Simulation summary

Task: estimate the r2SCAN on HSE06 geometries result for Si on Ga's site next to a vacancy of In in InGaZnO4 (P2/m) (Ga and Zn ordered in rows, charge -1, spin 1/2, on the In site with 6 O at a mean 2.19 Å, about C1 symmetry, nucleus: In with 6 O at 2.14 to 2.24 Å, 5.06 Å from the atom with the most spin) (remark: the isotropic part lacks core polarization).
Answer: isotropic hyperfine coupling constant a_iso for ¹¹⁵In -6.33 MHz and axial hyperfine parameter b for indium-115 (with A∥ = a + 2b) 0.27 MHz

Task: estimate the ωB97M-V//r2SCAN+rVV10 result for HF/α-cristobalite SiO₂(101) with 4.9 Si–H nm⁻² (molecular adsorption, coverage 0.61 nm⁻²) (remark: not checked against measurements).
Answer: binding energy to the surface (negative if bound) -0.30 eV

Q: What does r2SCAN+rVV10 give for an N atom (bonded to H and 2 C; donating an H bond to O) of intact adsorbed pyrrole on hydroxylated m-HfO₂(1̄11) slab with 2.3 singly coordinated and 2.3 bridge-bonded OH groups per nm² of surface (adsorbate coverage of 0.76 per nm²)?
A: The N-H bond distance is 1.03 Å, the shortest N–C bond length is 1.35 Å, the length of the longest nitrogen–carbon bond is 1.38 Å, the H-to-acceptor separation in the H bond donated to oxygen is 1.79 Å and the z − z(top heavy atom of the adsorbate-free surface) is 1.2 Å.

Task: estimate the r²SCAN result for cleavage through a sheet of Au on Cu sites in the (111) plane of Cu (Fm-3m) (4.52 Au per nm² or 1 per 4 primitive cells of the plane, neutral cell, cut between atomic planes 2.06 Å apart).
Answer: unrelaxed cleavage energy at full separation 2.745 J m-2